{"formula": "Pt adsorbed on free-standing single-layer 2H-MoSe2", "xc": "dielectric-dependent range-separated hybrid r2SCAN", "stable charge state at midgap Fermi level [e]": 0.00, "highest stable charge state [e]": 1, "most negative stable charge state [e]": -1}
{"formula": "Fe substituting for W in free-standing monolayer 2H-WS2", "xc": "HSE", "remark": "a charge is only barely stable", "stable charge state at midgap Fermi level [e]": 0.00, "highest stable charge state [e]": 1, "most negative stable charge state [e]": -1}
{"formula": "Cr substituting for Mo in free-standing monolayer 2H-MoS2", "xc": "r2SCAN+rVV10", "stable charge state at midgap Fermi level [e]": 0.00}
{"formula": "Ta substituting for Mo in free-standing monolayer 2H-MoTe2", "xc": "HSE", "stable charge state at midgap Fermi level [e]": -1, "highest stable charge state [e]": 0.00, "most negative stable charge state [e]": -1}
{"formula": "sodium adatom on free-standing monolayer hexagonal BN", "xc": "HSE", "remark": "a further charge may be stable", "stable charge state at midgap Fermi level [e]": 0.00, "highest stable charge state [e]": 1, "most negative stable charge state [e]": 0.00}
{"formula": "in-layer Pt interstitial defect in free-standing ML 2H-WSe2", "xc": "rev-vdW-DF2", "stable charge state at midgap Fermi level [e]": 0.00}
{"formula": "Cu adatom defect on a suspended 1T-SnS2 monolayer", "xc": "HSE", "remark": "a charge is only barely stable", "stable charge state at midgap Fermi level [e]": 1, "highest stable charge state [e]": 1, "most negative stable charge state [e]": -1}
{"formula": "single O2-for-Se substitution in freestanding 1L GaSe", "xc": "HSE", "stable charge state at midgap Fermi level [e]": 0.00, "single stable charge state [e]": 0.00}
{"formula": "Ge on S's site in free-standing monolayer GeS (puckered)", "xc": "dielectric-dependent range-separated hybrid r2SCAN", "remark": "a charge is only barely stable", "stable charge state at midgap Fermi level [e]": 0.00, "highest stable charge state [e]": 1, "most negative stable charge state [e]": -2}
{"formula": "Se_S in free-standing monolayer 1T-HfS2", "xc": "dielectric-dependent range-separated hybrid r2SCAN", "remark": "a charge is only barely stable", "stable charge state at midgap Fermi level [e]": 0.00, "highest stable charge state [e]": 2, "most negative stable charge state [e]": 0.00}
{"formula": "Zr_Se in free-standing monolayer 1T-ZrSe2", "xc": "dielectric-dependent range-separated hybrid r2SCAN", "remark": "a further charge may be stable", "stable charge state at midgap Fermi level [e]": 2, "highest stable charge state [e]": 2, "most negative stable charge state [e]": -1}